Computed values

| Formula | Functional | Remark | Result |
|---|---|---|---|
| stack of two MgIn2Se4 monolayers | r2SCAN+rVV10 | - | normal stiffness Kn 39.8 GPa/nm; shear stiffness Ks 9.58 GPa/nm; interlayer distance between facing atomic planes 3.14 angstrom |
| stack of two Pb3As2Te6 monolayers | r2SCAN+rVV10 | - | normal stiffness Kn 26.7 GPa/nm; shear stiffness Ks 17.3 GPa/nm; interlayer distance between facing atomic planes 2.71 angstrom |
| stack of two MoO3 monolayers | r2SCAN+rVV10 | this method failed a lab check: normal stiffness | normal stiffness Kn 64.9 GPa/nm |
| stack of two PdAsSe monolayers | r2SCAN+rVV10 | - | normal stiffness Kn 73.0 GPa/nm; shear stiffness Ks 14.8 GPa/nm; interlayer distance between facing atomic planes 2.52 angstrom |
| stack of two SrHI monolayers | r2SCAN+rVV10 | this method failed a lab check: normal stiffness | normal stiffness Kn 23.6 GPa/nm |
| bilayer SnPO3F | r2SCAN+rVV10 | this method failed a lab check: normal stiffness | normal stiffness Kn 65.7 GPa/nm |
| stack of two TaMoS4 monolayers | r2SCAN+rVV10 | - | normal stiffness Kn 82.7 GPa/nm; shear stiffness Ks 23.0 GPa/nm; interlayer distance between facing atomic planes 2.98 angstrom |
| stack of two TaCoTe2 monolayers | r2SCAN+rVV10 | - | normal stiffness Kn 61.6 GPa/nm; shear stiffness Ks 14.2 GPa/nm; interlayer distance between facing atomic planes 2.76 angstrom |
| stack of two LaAgP2Se6 monolayers | r2SCAN+rVV10 | - | normal stiffness Kn 43.3 GPa/nm; shear stiffness Ks 19.2 GPa/nm; interlayer distance between facing atomic planes 3.10 angstrom |
| stack of two W2FeCl10 monolayers | r2SCAN+rVV10 | this method failed a lab check: normal stiffness | normal stiffness Kn 54.8 GPa/nm |
| stack of two TcTe2 monolayers | r2SCAN+rVV10 | - | normal stiffness Kn 48.4 GPa/nm; shear stiffness Ks 14.4 GPa/nm; interlayer distance between facing atomic planes 2.93 angstrom |
| stack of two TiNBr monolayers | r2SCAN+rVV10 | this method failed a lab check: normal stiffness | normal stiffness Kn 43.1 GPa/nm |
| stack of two SbPO4 monolayers | r2SCAN+rVV10 | this method failed a lab check: normal stiffness | normal stiffness Kn 116 GPa/nm |
| bilayer MgCu3Cl2(OH)6 | r2SCAN+rVV10 | this method failed a lab check: normal stiffness | normal stiffness Kn 145 GPa/nm |
| stack of two VO(OH)2 monolayers | r2SCAN+rVV10 | this method failed a lab check: normal stiffness | normal stiffness Kn 259 GPa/nm |
| bilayer As2O3 | r2SCAN+rVV10 | this method failed a lab check: normal stiffness | normal stiffness Kn 62.5 GPa/nm |
| bilayer PtTe | r2SCAN+rVV10 | - | normal stiffness Kn 108 GPa/nm; shear stiffness Ks 42.8 GPa/nm; interlayer distance between facing atomic planes 2.74 angstrom |
| stack of two NaTaCl6 monolayers | r2SCAN+rVV10 | this method failed a lab check: normal stiffness | normal stiffness Kn 31.4 GPa/nm |
| stack of two BiOCl monolayers | r2SCAN+rVV10 | this method failed a lab check: normal stiffness | normal stiffness Kn 73.2 GPa/nm |
| stack of two FeO(OH) monolayers | r2SCAN+rVV10 | this method failed a lab check: normal stiffness | normal stiffness Kn 195 GPa/nm |
| bilayer HfNbS4 | r2SCAN+rVV10 | - | normal stiffness Kn 71.3 GPa/nm; shear stiffness Ks 21.3 GPa/nm; interlayer distance between facing atomic planes 2.93 angstrom |
| stack of two TaIrTe4 monolayers | r2SCAN+rVV10 | - | normal stiffness Kn 54.6 GPa/nm; shear stiffness Ks 19.8 GPa/nm; interlayer distance between facing atomic planes 2.78 angstrom |
| stack of two PtS2 monolayers | r2SCAN+rVV10 | - | normal stiffness Kn 41.6 GPa/nm; shear stiffness Ks 39.8 GPa/nm; interlayer distance between facing atomic planes 2.74 angstrom |
| stack of two TaTe4Br monolayers | r2SCAN+rVV10 | - | normal stiffness Kn 47.3 GPa/nm; shear stiffness Ks 12.0 GPa/nm; interlayer distance between facing atomic planes 2.15 angstrom |